BaSrCaB₂O₆ (Cm) was studied in HSEsol (remark: doubtful: it includes the strain energy of another functional's geometry), where its formation energy referenced to the C2/m phases of Ba₂CaB₂O₆ and Sr₂CaB₂O₆ equals 8.820 meV per atom.